DFT results

Crystal	Symmetry	Case	Method	Remark	Specific surface energy [J/m2]	measured
TiNbGe2Si2	C2	(100) surface, 6.5 Å film	DFT (PBE)	-	1.67	-
MgZnO2	P4/mmm	(110) surface, 6.4 Å film	DFT (LDA)	doubtful: it includes the strain energy of another functional's geometry	1.08	-
(11-20)-oriented Al2CTe surface	No. 160	5.4 Å thick layer	MACE-MPA-0+D3(BJ) (machine-learned potential)	-	0.86	-
lithium fluoride (LiF)	-	(001) surface, 13.7 Å thick layer	DFT (PBE)	doubtful: it includes the strain energy of another functional's geometry	0.16	LiF (Fm-3m): surface energy 0.34 J/m² (single crystal)
rutile MgF2	P42/mnm	(100) surface, 11.7 Å film	PBEsol+D3	-	1.03	-
(11-20)-oriented TiAlN2 surface	No. 156	9.5 Å thick layer	PET-OMat-S (machine-learned potential)	-	1.61	-
(11-20)-oriented HfMoC surface	No. 156	4.7 Å thick layer	DFT (PBE)	-	2.62	-
(010)-oriented Mn2PAs surface	No. 26	17.7 Å thick layer	DFT (PBEsol)	-	2.20	-
(110)-oriented B1 lanthanum arsenide surface	-	11.0 Å thick layer	DFT (r2SCAN)	-	1.24	-
AuCuIn	Cmcm	(001) surface, 11.3 Å film	SevenNet-l3i5 (machine-learned potential)	-	0.74	-
KNaLi2Te2	Pmma	(110) surface, 9.3 Å film	SevenNet-l3i5 (machine-learned potential)	-	0.28	-
ditantalum nitride (Ta2N)	No. 164	(10-10) surface, 13.4 Å thick layer	DFT (LDA)	doubtful: it includes the strain energy of another functional's geometry	3.47	-
AgAu2	Immm	(010) surface, 6.1 Å film	MACE-MPA-0 (machine-learned potential)	-	0.83	-
hcp Cu	P63/mmc	(0001) surface, 4.1 Å film	revPBE	-	1.13	Cu (Fm-3m): mean surface energy 1.73 J/m²
(100)-oriented MgZnF4 surface	No. 65	10.1 Å thick layer	DFT (PBE)	-	0.48	-
(11-20)-oriented AlBN2 surface	No. 160	5.7 Å thick layer	PET-MAD-S 1.6+D3(BJ) (machine-learned potential)	-	1.07	-
(0001)-oriented Nb2WMo2 surface	No. 166	4.6 Å thick layer	optB86b-vdW	doubtful: it includes the strain energy of another functional's geometry	3.51	-
SrAuSi3	I4mm	(100) surface, 8.8 Å film	BLYP	doubtful: it includes the strain energy of another functional's geometry	0.32	-
(100)-oriented α-cristobalite silica surface	-	10.2 Å thick layer	Vashishta (force field)	-	0.30	SiO2 (amorphous): mean surface energy 0.259 J/m² (296 K, heat of solution)
L12 AuCu3	Pm-3m	(111) surface, 10.7 Å film	DFT (PBEsol)	-	1.43	-
B2 CoAl	Pm-3m	(110) surface, 12.0 Å film	DFT (LDA)	doubtful: it includes the strain energy of another functional's geometry	2.53	-
FeNiB2	P21/m	(010) surface, 6.0 Å film	DFT (PBE)	doubtful: it includes the strain energy of another functional's geometry	3.07	-
(11-20)-oriented HfNiSi4 surface	No. 166	7.3 Å thick layer	DFT (PBEsol)	-	1.61	-
Ti3VCN	Imm2	(100) surface, 6.1 Å film	PET-OMAD-S (machine-learned potential)	-	2.19	-
(10-10)-oriented TiCuSb surface	No. 194	7.8 Å thick layer	WC	doubtful: it includes the strain energy of another functional's geometry	0.98	-
(010)-oriented orthorhombic strontium fluoride surface	-	5.7 Å thick layer	DFT (PBEsol)	-	0.65	SrF2 (fluorite, Fm-3m): surface energy 0.356 J/m² (controlled cleavage)
ScInO3	R-3	(0001) surface, 14.3 Å film	DFT (r2SCAN)	-	1.37	-
(11-20)-oriented CoNiGe2Si2 surface	No. 166	5.8 Å thick layer	PET-OMat-S (machine-learned potential)	-	1.19	-
RuCuAl2	P4/mmm	(110) surface, 4.3 Å film	DFT (PBE)	-	1.64	-
(11-20)-oriented delta-tungsten mononitride surface	No. 187	5.7 Å thick layer	PET-MAD-S 1.6 (machine-learned potential)	-	1.91	-
Ir4ZnAlB4	C2/m	(110) surface, 5.7 Å film	DFT (PBEsol)	-	2.58	-
(0001)-oriented LiHg3 surface	No. 194	4.7 Å thick layer	SevenNet-l3i5 (machine-learned potential)	-	0.18	-